| formula | space group | system | theory | remark | result |
|---|---|---|---|---|---|
| gaseous Mn(NH2)(CO)3 | - | name: amidotricarbonylmanganese | r²SCAN-D4//ωB97X-D3(BJ) | not checked against measurements; the double hybrid and the other functionals disagree | AEA 1.84 eV; anion vertical electron detachment energy (VEDE) 2.12 eV |
| Os2Al3 | I4/mmm | free-standing 1.42 nm thick (001) film, 10 atomic layers, both faces Al-terminated and cut 1.26 Å above the next Os layer, 300 K, current along [010] | PBEsol + non-self-consistent spin-orbit coupling on rescaled r²SCAN geometries | not checked against measurements | width-normalized ballistic conductance 9.66 G₀/nm; ballistic conductance per unit cross-sectional area 0.529 ×10¹⁵ S/m²; ballistic G/A as a fraction of the bulk value 0.935; (σ/τ)/(σ/τ)_bulk at equal constant τ 1.24 |